Q: What does r²SCAN + spin-orbit coupling give for conduction-band electrons in BiSbTe$_{3}$ (space group P2/m) (remark: The undoped crystal's own electrons and holes change the coefficient by 10 μV/K or more up to 10¹⁹ per cm³ at 300 K, up to 10¹⁹ at 600 K and up to 10²⁰ at 900 K, and the second set's often at heavier doping and lower temperature too. Those values, of which some even have their sign reversed, hang on the gap, and on giving electrons and holes the same relaxation time. r2SCAN usually makes a gap too narrow. HSE06 gives these bands a gap of 0.12 eV)?
A: The highest power factor over relaxation time (600 K) is 22 ×10¹⁰ W/(m K² s) and the highest power factor over relaxation time (900 K) is 37 ×10¹⁰ W/(m K² s).